Calculated properties

Crystal; Space group; Method; Computed Eg [eV]
Ni₆As₂P; P-6; GGA-PBEsol; 0.00